With RPBE//r²SCAN+rVV10, we obtain for the etch step (*N)2(*NH)Si(NH2) + HF(g) + NH3(g) → (*N)(*NH)SiF(NH2) + *NH + NH3(g) (HF breaking the Si-N back bond (to *N), with NH3 as the proton's relay) on amorphous Si3N4 with 4.3 NH2 and 4.3 NH per nm² (at the Si that starts bonded to N at 1.71, N at 1.71, N at 1.81 and N at 1.85 Å, whose 1.81 Å bond breaks, 1.16 nm² cell) (remark: not checked against measurements; a proton is already shared or passed in the adsorbed state; one patch of a glass that a learned potential made; one site of one small amorphous model; the surface is metastable, as it has a lower form) an energy change on co-adsorbing the two unreacted molecules (negative means bound) of -0.92 eV.